monoclinic Sc5Te4Se (2 0 1) surface in No. 12 by r2SCAN meta-GGA -> surface energy γ 0.55 J m-2
monoclinic Ti16C5N3 (2 0 -1) surface in No. 8 by r2SCAN meta-GGA -> surface energy γ 2.35 J m-2
Hf3AlC2 MAX phase (10-11) surface by r2SCAN meta-GGA -> surface energy γ 2.27 J m-2
tetragonal TaNbAl6 (0 0 1) surface in No. 123 by r2SCAN meta-GGA -> surface energy γ 2.21 J m-2
Li2BaMg2Si2 in R-3m, (01-12) surface by r2SCAN+rVV10 -> surface energy γ 0.81 J m-2
Li16Ta15NbO48 in Cm, (021) surface by r2SCAN meta-GGA (remark: perhaps lowered by a distortion) -> surface energy γ 0.80 J m-2
Zr2Ga3 in Fdd2, (131) surface by r2SCAN+rVV10 -> surface energy γ 2.05 J m-2
trigonal PbGeTeO6 (0001) surface in No. 149 by r2SCAN+rVV10 -> surface energy γ 0.59 J m-2
Li3W2N5 in I41, (100) surface by r2SCAN meta-GGA (remark: perhaps lowered by a distortion) -> surface energy γ 1.10 J m-2
orthorhombic VIr (1 0 0) surface by r2SCAN meta-GGA -> surface energy γ 2.98 J m-2
orthorhombic monocalcium silicate (1 2 1) surface in No. 74 by r2SCAN meta-GGA -> surface energy γ 0.83 J m-2
Hf5Si3 in P63/mcm, (10-11) surface by r2SCAN meta-GGA -> surface energy γ 2.20 J m-2